Simulation summary

DFT-r2SCAN gives Al$_3$ScN$_4$ (Pm$\bar{3}$m, No. 221) (4 GPa) a computed band gap of 2.56 eV.